magnesium telluride (MgTe) [P42/mnm], (100) facet, film thickness 3.9 Å by HSEsol => VBM depth below vacuum 6.28 eV
Mo2S3Se [Pmc21], sheet, 3 layers by rVV10 (remark: doubtful) => VBM depth below vacuum 5.86 eV